{"compound": "GaN (hexagonal, P63mc) with 6.25% Ge occupancy on the N site (2.7×10²¹ cm⁻³)", "system": "periodic charge-neutral doping, pristine r2SCAN lattice constants, SOC not included", "method": "DFT-r2SCAN", "remark": "not checked against measurements; one dopant per cell can't show mixed charge states", "host-band free-carrier count per dopant": 0.00}